Computed values

According to PBEsol, trigonal Ta2BSe2 (P-3m1, trigonal) has a ρph(300 K) along the most conductive axis of 38.98 uOhm cm, a ratio of the largest to the smallest principal resistivity of 10.28, a ρph(77 K) from Ziman's resistivity formula of 9.09 uOhm cm, a phonon-limited TCR at 300 K of 0.38 % per K, a Drude transport lifetime τtr at T = 300 K of 6.7 fs and a plasma frequency (PBEsol) of 3.61 eV.

At the PBEsol level, AuBe5-type ZrNi5 shows a ρph(300 K) along the most conductive axis of 24.53 uOhm cm, a mean current spin polarization ⟨P⟩ (e-ph scattering only) of 25 %, a magnitude of the average transport spin polarization (electron–phonon scattering only) of 25 % and a largest phonon-limited transport spin polarisation along any direction of 25 %.

At the PBEsol level, trigonal Ni6H (P-31m, trigonal) shows a ρph(300 K) along the most conductive axis of 4.43 uOhm cm, a mean current spin polarization ⟨P⟩ (e-ph scattering only) of 81 %, a magnitude of the average transport spin polarization (electron–phonon scattering only) of 81 % and a largest phonon-limited transport spin polarisation along any direction of 84 %.